Simulation summary

a ZrSe2-supported SnSSe layer (S-Sn-Se upward) in AbC AcB registry (stacking listed bottom to top, anions in uppercase, layers strained to a common in-plane lattice constant) was studied in r2SCAN+rVV10 (remark: not checked against measurements), where its vertical separation between the closest atomic planes of neighboring layers equals 3.054 angstrom, its out-of-plane potential difference (top minus bottom, in vacuum) equals 320.3 mV, its wavenumber of the rigid-layer shear mode equals 16.4 1/cm, its out-of-plane rigid-layer mode frequency equals 30.6 1/cm and its areal density of electrons transferred from the bottom to the top layer equals 0.47 ×10¹² cm⁻².